Compound  Symmetry  Method  Volume [Å³ per atom]
GaAlSb2  No. 160  PET-OMat-S (machine-learned potential)  30.1